{"compound": "Ta2Co", "space_group": "I4/mcm, No. 140", "system": "Nb_Ta center, 1 in 16", "method": "HSE06", "mean density of states in a window of roughly ±0.4 eV centred on EF [states/eV per atom]": 0.651}
{"compound": "Fe11Co", "space_group": "P-6m2, No. 187", "system": "Al_Fe center (site 6 of 6), 2.27% Al", "method": "r2SCAN", "mean density of states in a window of roughly ±0.4 eV centred on EF [states/eV per atom]": 0.990, "spin polarisation in the vicinity of the Fermi level [%]": -73.81, "net spin magnetisation per cell [μB]": 127.3, "maximum atom-resolved spin moment [μB]": 2.924}